formula	space group	case	functional	lattice thermal conductivity in its best direction at 300 K by the Boltzmann equation in r2SCAN [W/(m K)]	mean lattice thermal conductivity with one isotope of each element at 300 K by the Boltzmann equation in r2SCAN [W/(m K)]	share of the heat-carrying phonons' scattering that is by four-phonon collisions at 300 K by the Boltzmann equation in r2SCAN [%]	free path beyond which half of the heat is carried at 300 K by the Boltzmann equation in r2SCAN [nm]	lattice thermal conductivity along a at 300 K by the Boltzmann equation in r2SCAN [W/(m K)]	lattice thermal conductivity along b at 300 K by the Boltzmann equation in r2SCAN [W/(m K)]
Ba1 K1 O6 W1 Y1	F-43m, no. 216	temperature: 300	DFT-r2SCAN	3.65	3.66	19.2	9.6	3.65	3.65